DFT results

trigonal Ba2(OH)2ICl (P3m1) was studied in r²SCAN, where its electron density of states mass equals 0.46 m_e, its effective density of conduction states at 300 K equals 7.9e+18 per cm³, its distance to the next conduction band equals 0.81 eV, its hole mass equals 2.1 m_e, its hole density of states mass equals 4.8 m_e and its effective density of valence states at 300 K equals 2.6e+20 per cm³.

Within r2SCAN+rVV10, monoclinic Rb3CeEr2S6 (C2/m) is found to have an electron density of states mass of 1.3 m_e, an effective density of conduction states at 300 K of 3.6e+19 per cm³, a distance to the next conduction band of its spin of 0.01 eV, a hole density of states mass of 23 m_e, an effective density of valence states at 300 K of 2.7e+21 per cm³ and a distance to the next valence band of its spin of 1.97 eV.

rhombohedral RhNb3(PO4)6 (R3) was studied in r²SCAN, where its electron density of states mass equals 8.4 m_e, its effective density of conduction states at 300 K equals 6.1e+20 per cm³, its distance to the next conduction band equals 0.00 eV, its hole density of states mass equals 33 m_e, its effective density of valence states at 300 K equals 4.8e+21 per cm³ and its distance to the next valence band equals 0.00 eV.

monoclinic SnNbI6 (C2/m) was studied in r2SCAN+rVV10, where its electron density of states mass equals 3.0 m_e, its effective density of conduction states at 300 K equals 1.3e+20 per cm³, its distance to the next conduction band of its spin equals 0.05 eV, its hole mass equals 10 m_e, its hole density of states mass equals 10 m_e and its effective density of valence states at 300 K equals 8.3e+20 per cm³.